First-principles data

Formula; Case; Method; Remark; Smallest pseudocubic lattice constant [Å]; Intermediate edge length of the pseudocubic cell [Å]; Pseudocubic long-axis length [Å]
ZrO₂ + 6.25 at.% La (cation basis), orthorhombic Pbca, antipolar, with 1.56% of O sites empty to balance the dopant charge; clamped to the polar phase's (001) plane at +2% biaxial strain, in its own lowest orientation, one quasi-random Zr30La2O63 cell; GGA-PBEsol; not checked against measurements; 4.974; 5.178; 5.390